Within r2SCAN+rVV10, Zr5As2Te4 in R-3m is found to have a shear modulus of 33 GPa and a Young's modulus of elasticity of 85 GPa.
Within r²SCAN, ZnGa$_5$O$_8$ in F$\bar{4}$3m, No. 216 is found to have a crystal density of 6.06 g cm⁻³, a decomposition energy ΔE$_d$ (compound minus competing phases) of 103 meV/atom, a cohesion energy of 4.64 eV atom⁻¹ and a D(E$_F$) of 0.08 per eV per atom.
Within HSE06, In2V2O7 in C2/m is found to have a theoretical E$_g$^dir of 1.28 eV.
The (0 2 $\bar{1}$) facet of Ni$_5$(PO$_4$)$_4$ in P$\bar{1}$, No. 2 was studied in r²SCAN, where its surface energy per unit area equals 0.7 J/m^2.
Within r²SCAN, ZrCu8Cd3 in R3m is found to have a crystal density of 9.06 g cm⁻³, a decomposition energy ΔE$_d$ (compound minus competing phases) of 7 meV/atom, a cohesion energy of 3.42 eV atom⁻¹ and a D(E$_F$) of 0.45 per eV per atom.
Al31Sn in Pm-3m was studied in r²SCAN, where its E$_{form}$ equals 0.0 eV atom⁻¹.
Within r2SCAN+rVV10, SrCaTiNbO6 in F-43m is found to have an average volume per atom of 12 Å³ per atom.
Within PBEsol, Th$_{31}$Zr in Pm$\bar{3}$m, No. 221 is found to have a bulk modulus of 62 GPa.
Zn$_2$FeAl$_3$O$_8$ in R$\bar{3}$m, No. 166 was studied in r²SCAN, where its magnetic moment per atom equals 0.0 μB per atom.
The (0 1 0) facet of CaHo$_2$ZrN$_4$ in Fmm2, No. 42 was studied in r²SCAN, where its surface energy per unit area equals 1.2 J/m^2.
Within HSE06, Bi$_{15}$ScV$_{16}$O$_{64}$ in I$\bar{4}$m2, No. 119 is found to have a theoretical energy band gap of 3.8 eV.
The (10-11) surface of black dioptase (CuSiO3) in R-3 was studied in r²SCAN, where its r2SCAN molecular adsorption energy of H$_2$ equals -0.22 eV.